Calculated properties

At the optB86b-vdW level, an anti-aligned van der Waals bilayer of SnSe2 with an AbC bottom layer and a CbA top layer (at +4% biaxial strain, sites lettered from the bottom, anions in capitals) (remark: not checked against measurements; sensitive to the choice of valence shells) shows a stacking energy with respect to AbC AcB of 148.02 meV per unit cell and a vertical separation between the closest atomic planes of neighboring layers of 3.826 Å.